Calculated properties

## Mg$_{6}$SbPAs$_{2}$ (space group #42)
PBE0 results
remark: doubtful: it includes the strain energy of another functional's geometry
energy of mixing ΔE$_{mix}$ (reference states: Mg$_{3}$PAs and Mg$_{3}$SbAs, both in space group Pm): -2.143 meV/atom